Calculated properties

Ag5Cu3 [C2/m], Mn at the Cu position (12-fold site), 1 in every 9 substituted | HSE06 | electron spin polarization in an energy window around E_F -5.28 % | total spin magnetic moment of the cell 4.736 Bohr magnetons | largest single-site spin moment (m_max) 4.433 Bohr magnetons
Fe2Ga2S5 [P63/mmc], sheet, 2 layers | r2SCAN+rVV10 (remark: not the ground state) | electron spin polarization in an energy window around E_F -99.61 % | largest single-site spin moment (m_max) 3.580 Bohr magnetons
Heusler HfCo2Sn [Fm-3m] | r2SCAN (remark: doubtful) | electron spin polarization in an energy window around E_F 70.12 %
Ag3CuCo2Sn2 [R-3m] | vdW-DF-C09 (remark: doubtful) | electron spin polarization in an energy window around E_F -19.86 % | largest single-site spin moment (m_max) 0.330 Bohr magnetons
Ta2WVS8 [P-6m2], Nb at the Ta position, 1 in every 6 substituted | r2SCAN+D3(BJ) (remark: doubtful) | electron spin polarization in an energy window around E_F -22.04 % | total spin magnetic moment of the cell 6.441 Bohr magnetons
Ni3In [P63/mmc], Au at the Ni position, 1 in every 18 substituted | LDA (remark: doubtful) | electron spin polarization in an energy window around E_F -9.76 % | total spin magnetic moment of the cell 1.559 Bohr magnetons
ScVF6 [Fm-3m] | r2SCAN (remark: doubtful: the run may have ended in a false, metastable or unconverged electronic or spin state) | electron spin polarization in an energy window around E_F 100 %
TaMn2Si [Fm-3m] | HSE12 | electron spin polarization in an energy window around E_F -99.99 %
L12 PtNi3 [Pm-3m], Mg substituting for Pt, 1 in 8 | r2SCAN (remark: doubtful: the average over energy may be far from the value at the Fermi level itself, and can even change the other way) | electron spin polarization in an energy window around E_F -66.76 %
VMo2S4 [P-1], Cr at the Mo position, 1 in every 8 substituted | PBEsol | electron spin polarization in an energy window around E_F 0.03 % | total spin magnetic moment of the cell 0.289 Bohr magnetons
Ba2Cu2CoO2S2 [I4/mmm] | vdW-DF2 (remark: doubtful) | electron spin polarization in an energy window around E_F -64.45 %
Y2Co3Ge [R-3m], neutral Y monovacancy, periodic cell with 24 atoms | r2SCAN | electron spin polarization in an energy window around E_F -27.55 % | total spin magnetic moment of the cell 10.73 Bohr magnetons | largest single-site spin moment (m_max) 1.605 Bohr magnetons